crystal & case & method & remark & largest depth attained by He along the inward normal from the uppermost host atom (negative above it) [angstrom] & nearest approach of the impinging particle to any tungsten atom [angstrom] & max. recoil energy (target W atoms) [eV] \\
\hline
W(100) without adsorbates & one impact of a neutral 8 eV He atom, incident along the normal, on a line that passes 0.55 Å from W at the top and 1.49 Å from W 1.5 Å below the top, slab at 0 K & r2SCAN molecular dynamics & one trajectory, not a mean & -1.08 & 1.26 & 0.44 \\